Computed values

A slab model of the (001) surface of Co₂CuAl (thickness ≈ 8 Å, indices referred to the ordered cell, Zn substituted for the outermost Al) was studied in DFT-r2SCAN, where its DOS within ~0.2 eV of EF equals 0.644 states/eV per atom, its DOS spin polarization near EF equals -35.70 % and its largest atomic spin magnetic moment equals 1.868 μ_B.
Li4TeSeO8 in Amm2 was studied in HSE06@PBE, where its calculated band gap equals 4.38 eV.
Within DFT-HSE06, a Zn dopant on a Sb site in a sheet of BiSbSeTe₂ (with 14.3% zinc) (remark: doubtful) is found to have an E_vac − E_VBM of 5.67 eV.
Within DFT (LDA), a neutral Sn vacancy defect (site 2 of 2) in CdZnSn₂O₆ in R3, no. 146 (40-site supercell, all Δμ = 0 relative to the elemental phases) (remark: doubtful: it includes the strain energy of another functional's geometry) is found to have a formation energy of 10.36 eV.
ScInGaAlO6 in Cm was studied in DFT-PBE (remark: doubtful: it includes the strain energy of another functional's geometry), where its mixing enthalpy with respect to Cm ScGa₂AlO₆ and Cm ScIn₂AlO₆ equals 40.82 meV per atom.
ordered Cd₀.₅Zn₀.₅O in P4/mmm, no. 123 was studied in PW91, where its formation energy equals -1.21 eV atom⁻¹.
Cs₂PtC₂ in P-3m1, no. 164 was studied in DFT-PBE, where its calculated direct band gap equals 1.266 eV.
Within PBE+D3(BJ), VOF in Pmmn, no. 59 (remark: doubtful) is found to have a c of 5.605 angstrom and a mean interlayer spacing ⟨d⟩ of 5.605 angstrom.
A free-standing 2D crystal of ScVAs₂Br₂ in Pm, no. 6 (number of layers: 2) was studied in rev-vdW-DF2 (remark: doubtful), where its EA equals 4.62 eV.
ordered Sn₀.₂₅Ge₀.₃₇₅Si₀.₃₇₅ in Cm, no. 8 was studied in SevenNet-l3i5 (machine-learned potential), where its formation energy equals 0.09 eV atom⁻¹.
In the lab, In (I4/mmm) shows a mean surface energy of 0.63 J/m² (generally measured just below melting point). a (0 0 1)-oriented bcc In surface (film thickness 5.6 Å) was studied in DFT-PBEsol, where its surface energy equals 0.54 J/m^2.
YAlSc4In2N8 in C2/m was studied in DFT-r2SCAN, where its average distance d_avg from Y to the 6 nearest atoms equals 2.330 angstrom and its average distance d_avg from Al to the 6 nearest atoms equals 2.224 angstrom.
Within DFT (LDA), CoNi₂Si₆ in P-3m1, no. 164 is found to have a DOS within ~0.2 eV of EF of 0.182 states/eV per atom.
Within DFT-PBEsol, CsCNS in Pnma, no. 62 is found to have a calculated band gap of 4.20 eV.
Within MACE-MPA-0 (machine-learned potential), In₃GaPSb₃ in Cm, no. 8 is found to have a formation energy of -0.12 eV atom⁻¹.
The (010) surface of FeSb2 in Pnnm (12.9 Å film) was studied in DFT-PBE (remark: doubtful: it includes the strain energy of another functional's geometry), where its surface energy equals 1.03 J/m^2.
SnSi in F-43m was studied in DFT-PBEsol, where its volume equals 27.0 Å³ per atom.
Within DFT-PBE, Te substituting for Sb (site 1 of 2) in Al5PAs2Sb2 in Cm (1 in 6) is found to have a lattice parameter along the a axis of 13.73 angstrom, a unit cell dimension b of 4.163 angstrom, a c of 10.19 angstrom, a ⟨dNN⟩ (dopant site, 4-fold coordination) of 2.747 angstrom and an atomic volume change ΔΩ/Ω0 of 0.048 %.
LaBiPb2 in P4/mmm was studied in DFT-PBEsol (remark: doubtful: the cell and its end members may not have kept one structure), where its mixing enthalpy with respect to Pm-3m LaPb₃ and Pm-3m LaBi₃ equals 11.32 meV per atom.
The (0001) surface of WSn2 in P6222 (15.0 Å film) was studied in DFT-PBEsol, where its work function Φ equals 4.28 eV.
A slab model of the (110) surface of RuNiSi₂ (thickness ~8 Å, V replacing the outermost Ru atoms) was studied in DFT-PBE, where its DOS within ~0.2 eV of EF equals 0.446 states/eV per atom, its DOS spin polarization near EF equals 3.77 % and its largest atomic spin magnetic moment equals 1.823 μ_B.
In the lab, Ba0.5Sr0.5TiO3 (alloy, Pm-3m) shows an optical gap of 3.2 eV (film, spin-coated at 8000 rpm on Si, annealed at 850 C, Tauc plot from reflectance). A P dopant on an O site (site 3 of 3) in BaSrTi₂O₆ in Amm2, no. 38 (with 16.7% phosphorus) was studied in DFT-PBE, where its calculated largest spacing between adjacent energy levels near the Fermi level equals 1.006 eV and its calculated highest occupied to lowest unoccupied eigenvalue gap equals 0.000 eV.
normal spinel Mg₂SnO₄ was studied in DFT-PBE, where its formation energy equals -2.30 eV atom⁻¹.
Experiment gives Al4C3 (R-3m) a band gap of 2.0 eV (approximate value). Within DFT-PBE, rhombohedral Al₄C₃ is found to have a calculated band gap of 1.32 eV.